Calculations on the (101̄1) SrCu₂Se₂ surface (P3̄m1, No. 164) (9.5 Å thick) with r²SCAN yield a computed band-gap energy of 1.20 eV.